Simulation summary

## Rb3TaS2Se2 (Fmm2)
PET-OMAD-S (machine-learned potential) results
bulk modulus K: 16 GPa